Computed values

RPBE predicts that an Al monovacancy adjacent to C at an interstitial site (V<sub>Al</sub>–C<sub>i</sub>) in ZrAl<sub>3</sub> (space group #139) (vacancy on the 4e Al site, in a hole beside the vacant site, D023 structure) (remark: not checked against measurements) has a formation energy relative to that of off-center C on Al's site, at the 4e Al site of -0.55 eV, a formation energy relative to that of C's most stable site (extreme Al-rich limit, where a native defect costs no energy) of 1.54 eV, a formation energy relative to that of C's most stable site (extreme Zr-rich limit, where a native defect costs no energy) of 0.69 eV and a formation energy relative to that of C's most stable site (chemical potentials midway between their two extremes) of 1.10 eV.

r2SCAN+rVV10 predicts that the band of the symmetric N-H stretch of NH2 bonded to Si (one mode per cell) at the reacting site after the step N-H* + Hf(NMe2)4 → N-Hf(NMe2)3* + HNMe2 on (10-10) face of beta-Si<sub>3</sub>N<sub>4</sub> carrying 4.5 NH<sub>2</sub> sites and 4.5 NH sites per nm² (cell area 1.3 nm²) (remark: such values missed their lab check in r2SCAN+rVV10; the product may have lower forms) has a harmonic wavenumber of 3514 cm-1, an anharmonic wavenumber (Morse estimate) of 3356 cm-1 and a harmonic wavenumber with D in place of H of 2540 cm-1.

B3LYP-D4/C-PCM predicts that the intermediate in the aqueous cleavage of the Si-Si bond of SiHF2-SiH3 (a cluster model of silicon) by OH⁻ with N(CH3)4⁺ (3 further explicit waters, etchant at 1 mol/L, its parts already together, associative path; at this point: adduct) has a Si-Si distance (bond to the leaving group) of 2.359 Å, a Si-O distance (new bond) of 1.697 Å and an angle between the new bond and the bond to the leaving group of 121 degrees.

LC-ωPBE-D3(BJ)/SMD//B3LYP-D4 gives H<sub>3</sub>O⁺-mediated Si–O bond hydrolysis in Si(OH)<sub>3</sub>–OSiH<sub>3</sub> (SiO<sub>2</sub> cluster model) in aqueous solution (1 M etchant, 4 more waters treated explicitly, associative channel, distinct from the lowest-lying path found) (remark: this method missed its lab check; probably too high, as the hydronium must stay beside the bond) a Gibbs energy barrier at 25 °C (largest rise from the reactants or any minimum reached first) of 93.5 kJ/mol.

ωB97X-D3(BJ) gives the vapor-phase abstraction reaction of Hf(CH<sub>3</sub>O)<sub>4</sub> with bromine atoms producing Hf(CH<sub>3</sub>O)<sub>3</sub>(HCHO) and HBr a Hirshfeld charge on the Hf in the first product of 0.89 e, a Br-H distance (new bond in the second product) of 1.42 Å, a Br-H Mayer bond order (new bond in the second product) of 0.99 and a Hirshfeld charge on the Br in the second product of -0.10 e.

DD-r2SCAN predicts that Os on Ga's site in zinc-blende GaAs (space group F-43m) (net spin 1 μB at charge 0 and 2 μB at charge -1) (remark: the spin is unsure; such values missed their lab check) has an emission width at 0 K (hole capture at charge -1) of 0.11 eV.

harmonic transition-state theory on optB88-vdW//rev-vdW-DF2 predicts that SiH<sub>2</sub>Cl<sub>2</sub>* → SiH<sub>2</sub>Cl* + Cl* on Ni/Si-terminated NiSi(111) with 6.9 Cl per nm² already adsorbed (surface cell area 1.16 nm²) (remark: the same calculation in rev-vdW-DF2 missed its lab check on clean surfaces' barriers) has a log10 of the forward rate constant in s⁻¹ (200 °C) of -4.3, a log10 of the forward rate constant in s⁻¹ (300 °C) of -1.7, a log10 of the forward rate constant in s⁻¹ (400 °C) of 0.2 and a log10 of the reaction probability per collision from the gas (300 °C, if the layer doesn't block it) of -13.5.

r²SCAN predicts that a pair of substitutional magnesium (replacing ruthenium) and interstitial oxygen atoms in Ru (space group #194) (96-site supercell, pair distance 1.79 Å, no shared host neighbors, O coordinated to 3 Ru) (remark: not checked against measurements) has a binding energy (positive if they attract) of 1.118 eV.